* pseudomorphic Cu on TiN(111) with 1 ML O in place of the next N layer: rev-vdW-DF2 (remark: the same calculation in r2SCAN+rVV10 missed its lab check on wetting; an idealized termination) differential formation energy per atom of monolayer 1, unstrained bulk metal reference (wetting if negative) 1.24 eV, differential formation energy per atom of monolayer 2 (reference: unstrained bulk metal) 0.01 eV, differential formation energy per atom of monolayer 3 (reference: unstrained bulk metal) 0.29 eV, first-monolayer wetting energy per unit area relative to the bulk metal (negative = wetting) 2.58 J m-2, monolayer binding energy per adatom, relative to atoms in vacuum, for the first ML (> 0 if bound) 2.36 eV
* zinc blende AlN doped with 8.33% In on the cation sites, 0 GPa, Al₄₄In₄N₄₈ quasirandom supercell, single configuration: r2SCAN+rVV10 ECN(Al) 4.0, mean bond distance of Al to its bonded neighbours 1.895 Å, ECN(In) 4.0, mean bond distance of In to its bonded neighbours 2.109 Å, ECN(N) 3.9, mean bond distance of N to its bonded neighbours 1.904 Å
* amorphous form of InGaZnO₄, Ga atom (bonded to 4 O; 3.63 Å from the defect) at an O vacancy holding one H (charge -1; as H on metal; the missing O was bonded to 1 In and 2 Ga; nearest metals Ga at 1.5 Å, Zn at 1.6 Å, Zn at 2.3 Å, Ga at 2.5 Å and Ga at 3.0 Å): LAK on r2SCAN geometries (remark: such values missed their lab check; a learned potential made the glass; metals trap two of the electrons, and in HSE06 such forms are almost never as stable as charge +1) ⁷¹Ga QCC (C_Q) 16.1 MHz
* unsupported 8-cation-layer ZrO₂ (001) slab cleaved from the monoclinic P21/c phase, after adsorption of 2 H₂O per 27 Å² on each of the two surfaces: HSE06 on r2SCAN+rVV10 geometries (remark: not checked against measurements; sensitive to the arrangement of H; the k-mesh can miss a band edge) electron affinity (EA) based on the bulk conduction band edge, averaged over the top and bottom surfaces 1.88 eV
* elementary step Al(CH₃)₂Cl* → Al(CH₃)₂* + Cl* at the Al/Ni-terminated (110) surface of NiAl: RPBE//rev-vdW-DF2 (remark: this method puts whole depositions too far uphill) reaction energy for separately adsorbed reactants and products 0.25 eV
* amorphous 4:2:3 indium-gallium-zinc oxide, O atom (bonded to 1 In and 2 Ga; 3.31 Å from the defect) at an O vacancy holding two H (charge 0; as two H on metals; the missing O was bonded to 3 In; nearest metals In at 1.9 Å, In at 2.2 Å, In at 2.3 Å, Zn at 2.9 Å and Zn at 3.2 Å): LAK on r2SCAN geometries (remark: such values missed their lab check; a learned potential made the glass) ¹⁷O quadrupolar coupling constant C_Q 5.04 MHz
* gas-phase dissociation pyrazine → C4H3N2 (SMILES [c]1cnccn1) + H: r2SCAN-D4//ωB97X-D3(BJ) (remark: not checked against measurements) bond dissociation energy at 0 K 4.34 eV
* amorphous SiO₂ surface with OH at an areal density of 4.1 nm⁻², C atom (in a molecule with no bond to the surface; bonded to H and 2 C; one of 3 alike) of intact adsorbed pyridine, surface coverage 0.69 nm⁻²: HSE06 ΔSCF on r2SCAN+rVV10 geometries (remark: its lab check passed, but had no case like this; one small patch, and a learned potential made the glass; the surface is metastable, as it has a lower form) C 1s binding energy (referenced to the vacuum level of the adsorbate-free surface, calibrated to one measured line) 290.59 eV
* 4H-SiC, complex of the Si vacancy and H at an interstitial site, 4H polytype, charge -3, Cs symmetry, local vibrational mode: the 3rd highest of 3 found about its light atoms, a bend or wag of H across its bond to C: r2SCAN meta-GGA (remark: further local modes may be missing) fraction of the mode's kinetic energy localized on the defect's H atom 0.55, kinetic energy fraction of the mode localized on a C neighbor at 1.10 Å from the defect H 0.22, polar angle θ of the displacement relative to c (defect H) 83 deg
* water-solvated [Cu(OH)₃(H₂O)] complex, square planar, spin multiplicity 1: B3LYP-D4/C-PCM with 12 explicit outer waters average copper–hydroxide bond distance 1.822 Å, ⟨r(Cu–OH2)⟩ 1.908 Å, mean count of donated hydrogen bonds to outer-sphere water 3.5, mean number of HOH···solute hydrogen bonds from the outer waters 4
* molybdenum substituted for cobalt at the Σ11 (113)[11̄0] symmetrical tilt grain boundary in fluorite-structured CoSi₂, 0.94 nm² per solute atom: RPBE (remark: not checked against measurements; the fracture surfaces are metastable) Δ(2γ_int) per solute atom in the Rice-Wang model, solute at its most stable site on either fracture surface (negative = embrittling) -0.29 eV
* CuAl2 [I4/mcm], Co on Cu's site: RPBE (remark: not checked against measurements) formation energy relative to the most stable Co site in the extreme Cu-rich limit, where a native defect has zero formation energy 0.00 eV, formation energy relative to the most stable Co site in the extreme Al-rich limit, where a native defect has zero formation energy 0.00 eV, formation energy relative to the most stable Co site, at the midpoint of the chemical potential range 0.00 eV
* Ge(110):H (1 H on each outermost Ge), recoil ejection of GeH from the surface, individual trajectory after a 8.827 eV surface-normal kick toward the vacuum on GeH as a whole, linked to the slab by 3 Ge–Ge bonds, its Ge located 1.26 Å below the uppermost atom, 1.36 nm² cell at 0 K: r2SCAN molecular dynamics restoring force on the GeH group at t = 10.6 fs 2.58 eV/Å, restoring force on the GeH group at t = 22.31 fs 3.41 eV/Å, restoring force on the GeH group at t = 35.15 fs 3.20 eV/Å, restoring force on the GeH group at t = 50.46 fs 2.77 eV/Å, restoring force on the GeH group at t = 70.26 fs 1.74 eV/Å, restoring force on the GeH group at t = 92.3 fs 1.58 eV/Å
* gas-phase dissociative electron attachment e⁻ + GaMe2F → GaMeF⁻ + CH3: PBE0-D3(BJ)//ωB97X-D3(BJ) (remark: not checked against measurements) thermochemical threshold at 0 K 1.57 eV
* iron atom replacing platinum in a free-standing 1T-PtSe₂ monolayer: r2SCAN+rVV10 + spin-orbit coupling (remark: such values missed their lab check) (0/+) charge transition level above the VBM -0.28 eV, (0/+) charge transition level below the CBM 1.68 eV, ε(+1/0) − E_vac -6.03 eV, (-/0) charge transition level above the VBM 1.06 eV, (-/0) charge transition level below the CBM 0.33 eV, ε(0/-1) − E_vac -4.69 eV
* the gas-phase protolysis MoO2Cl2 + (CH3)2NNH2 → MoO2(CH3N(CH3)NH)Cl + HCl: ωB97M-V//ωB97X-D3(BJ) quantum tunnelling correction factor at 100 °C from the Eckart model for the highest transition state 1.2, quantum tunnelling correction factor at 200 °C from the Eckart model for the highest transition state 1.1, quantum tunnelling correction factor at 300 °C from the Eckart model for the highest transition state 1.1, quantum tunnelling correction factor at 400 °C from the Eckart model for the highest transition state 1.1